Within r2SCAN with HSE06 band edges, an O monovacancy (V_{O}) in cubic Ni2Sc2O7 (Fd-3m) (48f site at (0.34, 0.12, 0.12), in equilibrium with the host's decomposition products) is found to have a midgap formation energy of 0.98 eV. Within r2SCAN with HSE06 band edges, a Rb monovacancy (V_{Rb}) in monoclinic RbTmP4O12 (P21/c) (defect formation energy minimized over growth conditions) (remark: further charges may be stable) is found to have a midgap formation energy of -0.80 eV. A Mg monovacancy (V_{Mg}) in orthorhombic Ca4MgSi2N6 (Fddd) (defect formation energy minimized over growth conditions) was studied in r2SCAN with HSE06 band edges, where its midgap formation energy equals 2.05 eV. Within r2SCAN with HSE06 band edges, Cl on S's site in Ag2GeS3 (Cmc21) (site 8b at 0.16 0.2 0.39, in the growth that favours it most) (remark: further charges may be stable) is found to have a midgap formation energy of 0.46 eV.